DFT results

formula & symmetry & method & result \\
\hline
TiCo7 & Fm-3m & r2SCAN & cell volume per atom 11 Å^3/atom \\
inverse perovskite Eu$_{3}$SnO & - & r2SCAN, quasi-harmonic to first order & r2SCAN-calculated average linear thermal expansivity at T = 300 K 14.0 10⁻⁶/K; average linear thermal expansion coefficient from 300 to 1000 K calculated with r2SCAN 14.3 10⁻⁶/K; r2SCAN Grüneisen parameter γ at 300 K 1.45; isochoric temperature derivative of pressure at 300 K from r2SCAN 2.33 MPa/K \\